Simulation summary

We ran DFT-r2SCAN on Hf6CuSb2 (P-62m) and found that its absorptive part of the interband relative permittivity at 3 eV is 13 and its absorptive part of the interband relative permittivity at 5 eV is 11.
When BaCaIrGa (R3m) is calculated with r2SCAN+rVV10, the absorptive part of the interband relative permittivity at 0.5 eV is 104, the absorptive part of the interband relative permittivity at 0.75 eV is 58, the absorptive part of the interband relative permittivity at 1 eV is 17, the absorptive part of the interband relative permittivity at 1.25 eV is 12, the absorptive part of the interband relative permittivity at 1.5 eV is 10 and the absorptive part of the interband relative permittivity at 2 eV is 11.
When NdCo2P2 (I4/mmm) is calculated with DFT-r2SCAN, the absorptive part of the interband relative permittivity at 0.5 eV is 27, the absorptive part of the interband relative permittivity at 0.75 eV is 31, the absorptive part of the interband relative permittivity at 1 eV is 26, the absorptive part of the interband relative permittivity at 1.25 eV is 22, the absorptive part of the interband relative permittivity at 1.5 eV is 19 and the absorptive part of the interband relative permittivity at 2 eV is 12.
When TaSeS (P3m1) is calculated with r2SCAN+rVV10, the absorptive part of the interband relative permittivity at 0.5 eV is 0.60, the absorptive part of the interband relative permittivity at 0.75 eV is 10, the absorptive part of the interband relative permittivity at 1 eV is 13, the absorptive part of the interband relative permittivity at 1.25 eV is 13, the absorptive part of the interband relative permittivity at 1.5 eV is 12 and the absorptive part of the interband relative permittivity at 2 eV is 4.9.